Calculated properties

PBE0-D3(BJ) predicts that the gas-phase reaction Ta(nBu)Cl4 → TaCl4 + nBu has a Ta-L bond length in the reactant (L = leaving ligand, bound through C) of 2.134 Å, a total Wiberg-Mayer bond order to the leaving ligand of 0.91, a relaxed bond stiffness (inverse compliance) of the bond being cleaved of 202 N/m, a Q_Bader(L), L = leaving ligand, reactant geometry of -0.31 e and a vertical bond dissociation energy, electronic energy only of 322 kJ mol⁻¹.
transition-state theory on optB88-vdW//r2SCAN+rVV10 predicts that the reaction OH* + HCOOH → O2CH* + H2O on amorphous HfO2 with 6.7 OH per nm² (1.19 nm² cell, gas at 10 Pa) (remark: not checked against measurements; an upper limit; one patch of a glass that a learned potential made) has an Ea for desorption of the gaseous product (Arrhenius, 250 °C) of 1.00 eV and a base-10 logarithm of the product desorption rate constant in s⁻¹ at 250 °C of 7.3.
RPBE//rev-vdW-DF2 gives the elementary step CH2C(C)CH2* + * → CH2C(C)CH* + H* on RuAl(100) with Al termination (remark: not checked against measurements) a ΔE_rxn (species adsorbed separately) of 1.54 eV.
r2SCAN+rVV10 predicts that the reaction [C2H3O2]* + Ru(tmm)(CO)3 → [C2H3O2]Ru(tmm)(CO)2* + CO (Ru(tmm)(CO)3 = tricarbonyl(trimethylenemethane)ruthenium) at a full inhibitor layer of acetic acid (bound by AcOH + NH2* → C2H3O2* + NH3; 4.3 per nm²), less one molecule per cell, on amorphous Si3N4 with 4.3 NH2 and 4.3 NH per nm² (1.16 nm² cell) (remark: not checked against measurements; its edge-sharing tetrahedra may be unusually reactive; one patch of a glass that a learned potential made; the slab has a lower form) has a reaction energy to the adsorbed products, relative to the separated reactants of 0.61 eV and an overall reaction energy, separated reactants to separated products of 0.92 eV.
r2SCAN molecular dynamics predicts that one impact of a neutral 25 eV Ar atom on p(2×2)-reconstructed Si(100) (initially bare, buckled dimers) after an uptake of 10.2 Cl atoms nm⁻² (incident along the normal, aimed at a point 0.1 Å from the highest atom, which is Cl, on a line that passes 0.10 Å from Cl 1.0 Å above the top and 1.68 Å from Si at the top, slab at 0 K) (remark: not checked against measurements; a longer run might end differently; one trajectory, not a mean) has a number of the slab's bonds left broken (between the atoms that remain, after relaxing) of 2 and a number of new bonds in the slab (between the atoms that remain, after relaxing) of 2.
optB88-vdW//rev-vdW-DF2 predicts that the reaction SiCl4* → SiCl3* + Cl* on Ni/Si-terminated NiSi(111) precovered with 2.6 Si per nm² (1.16 nm² cell) (remark: the same calculation in rev-vdW-DF2 missed its lab check on clean surfaces' barriers) has a forward activation barrier from the adsorbed reactant of 0.65 eV and a saddle-point energy with respect to the gaseous reactant of 0.11 eV.
r2SCAN+rVV10 gives the reaction SiMe3(NMe2) → SiMe3* + NMe2* (dissociative adsorption) on bare Mo(110) (1.12 nm² cell) a ZPE(adsorbed state before reaction) − ZPE(separated reactants) of -0.02 eV and a ΔZPE of reaction (separated reactants → product) of -0.07 eV.
LC-ωPBE-D3(BJ)/SMD//B3LYP-D4 predicts that the aqueous oxidation of the Ge-H bond of Ge(GeH3)F2-H (a cluster model of germanium) by H2O2 (3 further explicit waters, etchant at 1 mol/L, multistep oxidation) (remark: this method missed its lab check; ωB97M-V's barriers for Ge and SiGe are far above those from measured etch rates) has a Gibbs free energy of activation ΔG‡ at 25 °C for the greatest climb from the reactants or any previously reached minimum of 155.4 kJ mol⁻¹ and a log10 of the pseudo-first-order Eyring rate constant per bond in s⁻¹ at 25 °C and 1 mol/L etchant of -14.4.
PBEsol ΔSCF on r2SCAN geometries gives the H-vacancy pair (H_i–V_Ge) in tetragonal germania (charge -3, atom: O with 1 H at 0.99 Å and 2 Ge at 1.88 to 1.89 Å, 1.0 Å from the defect) (remark: such values missed their lab check) a ΔEB(O 1s) relative to the perfect crystal of -0.15 eV.
r2SCAN+rVV10 gives the reaction HCOOH → O2CH* + H* (by O-H scission) on bare Ru(0001) (1.01 nm² cell) a QTAIM charge of the reacting H atom at the transition state of 0.09 e.
r2SCAN+rVV10 gives tetrakis(dimethylamido)hafnium adsorbed on a full inhibitor layer of 3-hexyne (bound by hexyne + H* → C6H11*; 2.7 per nm²) on a-TiO2 (4.1 OH/nm²) (slab cell with a surface area of 1.46 nm²) (remark: one patch of a glass that a learned potential made) a shortest H–Ti distance between the molecule and the surface (H in the molecule, Ti in the surface) of 3.03 Å, a Δz of the precursor's Hf from the undisturbed layer's top heavy atom, positive above it of 1.1 Å and a Bader net charge of the adsorbate of 0.03 e.
transition-state theory on rev-vdW-DF2//r2SCAN+rVV10 (no better than guessing on published processes) predicts that the initial uptake of SiH2I2 with no inhibitor on Si(100)-(2×1), with one H on each dimer atom versus amorphous Si3N4 with 4.3 NH2 and 4.3 NH per nm² (gas-phase precursor at a pressure of 10 Pa) (remark: this method missed its lab check on sticking probabilities; first steps on ideal surfaces, not a film's selectivity; one patch of a glass that a learned potential made; the limits are for a further step that takes 1 s or no time; the slab has a lower form; this approach missed its lab check on selectivity; uptake on H-terminated Si is rough) has a lower bound on log10 of the ratio of the uptake rate on H-terminated Si to that on Si3N4 at 250 °C of -13.1, a lower bound on log10 of the ratio of the uptake rate on H-terminated Si to that on Si3N4 at 400 °C of -9.7, a lower bound on log10 of the ratio of the uptake rate on H-terminated Si to that on Si3N4 at 550 °C of -7.6, an upper limit of the log10 uptake rate ratio, H-terminated Si vs. Si3N4, at 250 °C of -11.4, an upper limit of the log10 uptake rate ratio, H-terminated Si vs. Si3N4, at 400 °C of -8.3 and an upper limit of the log10 uptake rate ratio, H-terminated Si vs. Si3N4, at 550 °C of -6.4.